Computed values

RPBE//r²SCAN+rVV10 predicts that O-covered Pt(111) at a coverage of 1.2 O atoms/nm², starting from the clean surface (0.80 nm² surface cell) (remark: r2SCAN+rVV10 missed its lab check on level shifts; r2SCAN+rVV10's magnetism here may be an artefact) has an electronic work function of 5.54 eV and a ΔWF vs. unmodified surface of 0.04 eV.
DFT-HSE06 predicts that H interstitial in amorphous In-Ga-Zn-O (In:Ga:Zn = 1:2:1) (structure 2, 171 atoms per cell, EF = EC, μ = ½E(H₂)) (remark: a learned potential made the glass; not checked against measurements) has a minimum formation energy among the sites for charge +1 of -0.98 eV and an E_form at the most stable site (q = -1, hydride only for q = -1) of 0.59 eV.